DFT results

Q: What does PBE give for Sr₂TiPbO₆ (P4/mmm) (remark: doubtful: it includes the strain energy of another functional's geometry)?
A: The E_f is -2.31 eV atom⁻¹.

Task: estimate the PBE result for VWCN (Pmm2).
Answer: E_f -0.59 eV atom⁻¹

Q: What does PBEsol give for MgGeSi₂N₄ (I4̄)?
A: The E_f is -0.76 eV atom⁻¹.

Task: estimate the PBE+U result for RbK7Mn2O6 (C2/m).
Answer: E_f -1.47 eV atom⁻¹